Calculated properties

[GW (G0W0 from r2SCAN)] Mg4HgSe5 in R3m: calculated band gap = 2.02 eV
[HSE06] LuWO4 in P2/c: bulk modulus calculated with the HSE06 hybrid functional = 170 GPa, HSE06 shear modulus G = 72 GPa, modulus of elasticity (HSE06) = 188 GPa
[r²SCAN] GaCr₅Se₈ in F4̄3m: enthalpy of formation = -0.81 eV per atom
[the RPA on formation and cohesion (on r2SCAN's orbitals)] ThSiTe in I4/mmm: RPA formation energy = -0.93 eV per atom
[G0W0 from r2SCAN] calcite-type ScBO3 in R-3c: calculated Eg^dir (G0W0+SOC) = 7.59 eV, calculated difference between the direct and fundamental band gaps (G0W0+SOC) = 0.00 eV
[AFQMC on cohesion (against r2SCAN)] LiCa₄B₃N₆ in Im3̄m: AFQMC correction to E_coh = -0.11 eV per atom
[diffusion Monte Carlo on cohesion (with LDA's fixed nodes, against r2SCAN+rVV10)] Ba₃As₂P in P6̄2m: ΔE_coh (DMC − DFT) = -0.30 eV per atom
[r²SCAN] Ti₆GaC₃ in P2₁/m: shear elastic modulus = 82 GPa, Young's modulus of elasticity = 209 GPa
[r²SCAN] Mg3MoN4 in I-42m, (110) surface: specific surface energy = 1.77 J/m2
[r²SCAN] Mg₂Pt₄Si₃ in Cmce, (0 4 1) surface plane: electron work function = 4.38 eV
[r2SCAN+rVV10] tricesium hexafluoroscandate (Cs₃ScF₆) in P2₁/c, non-spin-polarized: theoretical density = 4.31 g cm⁻³, cohesive energy of the solid = 4.76 eV per atom
[r²SCAN] ZnMnSe₂ in R3m, (112̄0) surface plane: ionization potential = 5.78 eV
[AFQMC on the volume (with the RPA's size correction and r2SCAN's curve)] GaSiO₃ in P3̄1m: V0 (AFQMC) = 11.50 Å³ per atom, bulk modulus K calculated with AFQMC = 159.6 GPa
[r2SCAN+rVV10] NaBaI₃ in P2₁/c: shear elastic modulus = 5 GPa, Young's modulus of elasticity = 13 GPa
[r²SCAN] Heusler Pd₂HfIn: atomic volume = 17.5 Å³ per atom
[derived from DFT (r2SCAN)] Al2SnTe in I-42d: r²SCAN bandgap before the G₀W₀ correction = 1.38 eV